Simulation summary

ωB97M-V//r²SCAN+rVV10 run on amorphous Si3N4 with 4.3 NH2 and 4.3 NH per nm², tetrakis(dimethylamido)hafnium adsorbed on a full inhibitor layer of butyltrihydroxysilane (bound by Si(nBu)(OH)3 + NH2* → SiC4H11O3* + NH3; 3.4 per nm²), 1.16 nm² cell (remark: not checked against measurements; one patch of a glass that a learned potential made; the slab has a lower form) finished: E_ads of the molecule (negative = bound) = -0.93 eV
HSE06-D3(BJ)//r²SCAN+rVV10 run on amorphous SiO2 with 4.1 OH per 100 Å² of surface, MoCl5 adsorbed on a full inhibitor layer of butyltrihydroxysilane (bound by Si(nBu)(OH)3 + H* → SiC4H11O2* + H2O; 2.8 per nm²), surface cell area 1.45 nm² (remark: not checked against measurements; one patch of a glass that a learned potential made; the slab has a lower form) finished: E_ads of the molecule (negative = bound) = -1.14 eV